DFT results

We ran GGA-PBEsol on WAu19Sn4 in R3, no. 146 and found that its density of states within about 0.4 eV of the Fermi level is 0.388 states/eV per atom.